First-principles data

| Crystal | Case | Theory | Remark | Result |
|---|---|---|---|---|
| MgO | defect pair of oxygen-site fluorine and magnesium-site boron, charge-state-specific ground-state geometry | DD-r2SCAN | not checked against measurements | trap level Et − Ev (+2/+1) 6.23 eV; pressure coefficient of ε(+2/+1) − EV -14 meV/GPa; pressure coefficient of the depth of the (+2/+1) charge transition level below the conduction band edge 79 meV/GPa |
| clean Ru(0001) | O atom (in CH3O2S; bonded to S, and to Ru of the surface; one of 2 alike) of reacted MeSO3H (split into CH3O2S (on Ru) and OH (on Ru)), adsorbed at a surface density of 0.99 × 10¹⁴ per cm² | RPBE ΔSCF on r2SCAN+rVV10 geometries | not checked against measurements; other products may be lower | core-level O 1s binding-energy shift (relative to O bonded to S in gaseous MeSO3H, after adding the adsorbate-free surface's work function) -2.59 eV |